HSE run on cubic diamond (C), Tc_{C}, charge 0, spin 1/2, about D2d symmetry, nucleus: Tc with 12 C at 1.83 to 2.59 Å, part of the defect and with the most spin (remark: transition-metal guests' couplings missed their lab check; the orbital term is left out, and may be large) finished: isotropic ⁹⁹Tc hyperfine coupling a = -197 MHz, axial ⁹⁹Tc hyperfine coupling b (A∥ = a + 2b) = 116 MHz
PBEsol on HSE06 geometries run on rutile GeO₂ (P4₂/mnm), Tc_{Ge}, charge 0, spin 3/2, about D2h symmetry, nucleus: Tc with 6 O at 1.97 to 1.98 Å, part of the defect and with the most spin (remark: transition-metal guests' couplings missed their lab check; the orbital term is left out, and may be large) finished: isotropic ⁹⁹Tc hyperfine coupling a = -210 MHz, axial ⁹⁹Tc hyperfine coupling b (A∥ = a + 2b) = -6.13 MHz
r2SCAN on HSE06 geometries run on sapphire (Al₂O₃), Tc_{Al}, charge +1, spin 3/2, about C3 symmetry, nucleus: Tc with 6 O at 1.96 to 2.00 Å, part of the defect and with the most spin (remark: transition-metal guests' couplings missed their lab check; the orbital term is left out, and may be large) finished: isotropic ⁹⁹Tc hyperfine coupling a = -343 MHz, axial ⁹⁹Tc hyperfine coupling b (A∥ = a + 2b) = 1.59 MHz
HSE run on β-Si₃N₄, Tc_{Si}, charge +2, spin 1/2, about Cs symmetry, nucleus: Tc with 4 N at 1.82 to 1.85 Å, part of the defect and with the most spin (remark: transition-metal guests' couplings missed their lab check; the orbital term is left out, and may be large) finished: isotropic ⁹⁹Tc hyperfine coupling a = -256 MHz, axial ⁹⁹Tc hyperfine coupling b (A∥ = a + 2b) = 107 MHz